Formula	Space group	Functional	Bulk modulus [GPa]
MgCo2B2	I4/mmm	HSE06 hybrid DFT	184
Co2NiRuAl4	Pmm2	r2SCAN meta-GGA	193